Calculated properties

1. ordered Hf1.5Zr1.5In (space group Pmmm), (001) facet, terminated by 2 Hf over ZrIn and, on the other side, terminated by ZrIn over HfZr: r2SCAN mean surface energy γ 1.81 J m-2, mean direction-averaged surface stress (tensile positive) 2.1 N/m
2. GaPt2Ca2 (space group C2/c), (001) facet, terminated by a half layer of Ga over Ca: r2SCAN mean surface energy γ 1.10 J m-2, mean direction-averaged surface stress (tensile positive) 1.3 N/m
3. calcium diantimonide (CaSb2) (space group P21/m), (001) facet, terminated by Ca over Sb and, on the other side, terminated by Sb over Sb: r²SCAN+rVV10 mean surface energy γ 0.56 J m-2, mean direction-averaged surface stress (tensile positive) 1.5 N/m
4. In4AgMg5 (space group P4/mmm), (100) facet, terminated by 5 Mg over AgIn4 and, on the other side, terminated by AgIn4 over 5 Mg: r2SCAN mean surface energy γ 0.76 J m-2, mean direction-averaged surface stress (tensile positive) 0.9 N/m
5. Mg2Si5N8 (space group Cc), (001) facet, terminated by Si over Mg and, on the other side, terminated by Si over N: r2SCAN mean surface energy γ 2.50 J m-2, mean direction-averaged surface stress (tensile positive) 1.4 N/m
6. L12 Zn3Nb (space group Pm-3m), (110) facet, terminated by NbZn over 2 Zn and, on the other side, terminated by 2 Zn over NbZn: r2SCAN mean surface energy γ 2.27 J m-2, mean direction-averaged surface stress (tensile positive) 0.9 N/m
7. stannite Cu2CdSiTe4 (space group I-42m), (110) surface, ending in Te over 2 Cu and, on the other side, ending in CdSiTe2 over Te: r²SCAN+rVV10 mean surface energy γ 0.60 J m-2, mean direction-averaged surface stress (tensile positive) 0.6 N/m
8. V2Ti2GeSi (space group P4mm), (100) facet, terminated by TiVGe over TiVSi and, on the other side, terminated by TiVSi over TiVGe: r2SCAN mean surface energy γ 2.66 J m-2, mean direction-averaged surface stress (tensile positive) 2.6 N/m
9. Au3Sr2Si (space group Pmm2), (010) facet, terminated by SrAu2 over SrAuSi and, on the other side, terminated by SrAuSi over SrAu2: r2SCAN mean surface energy γ 0.90 J m-2, mean direction-averaged surface stress (tensile positive) 0.3 N/m
10. LaRhIn5 (space group P4/mmm), (001) surface, ending in 2 In over Rh and, on the other side, ending in LaIn over 2 In: r2SCAN mean surface energy γ 0.86 J m-2, mean direction-averaged surface stress (tensile positive) 1.3 N/m
11. Ga3Ti5 (space group P63/mcm), (0001) facet, terminated by Ti3Ga3 over 2 Ti and, on the other side, terminated by 2 Ti over Ti3Ga3: r2SCAN mean surface energy γ 1.85 J m-2, mean direction-averaged surface stress (tensile positive) 0.5 N/m
12. SrInAsO (space group P63mc), (10-11) surface, ending in O over Sr and, on the other side, ending in In over As: r2SCAN mean surface energy γ 0.84 J m-2, mean direction-averaged surface stress (tensile positive) -0.3 N/m